Calculated properties

Crystal  Symmetry  Case  Theory  Remark  top zone-centre optical mode [1/cm]
Al2In3P3As2  R3m  external pressure of 1.5 GPa  PET-MAD-S 1.6 (machine-learned potential)  without LO-TO splitting  442
AgCuGeS2Te  Cm  +3% biaxial strain parallel to (010)  DFT-PBEsol  without LO-TO splitting  343
ScSbO4  Cmmm  using the ScBiO4 cell parameters  DFT-r2SCAN  without LO-TO splitting  682
Sn3SSe5  P3m1  at 2 GPa  r2SCAN+D3(BJ)  without LO-TO splitting  322
Ga2ZnIr2Mg  P-3m1  -  DFT-PBEsol  without LO-TO splitting  312
Al2Mo3Ti3  Pmm2  -  MACE-MPA-0 (machine-learned potential)  without LO-TO splitting  319
Ga5P3AsSb  R3m  -  GFN1-xTB (tight binding)  without LO-TO splitting  341
NaLiTe  P42/mmc  -  PET-MAD-S 1.6 (machine-learned potential)  without LO-TO splitting  295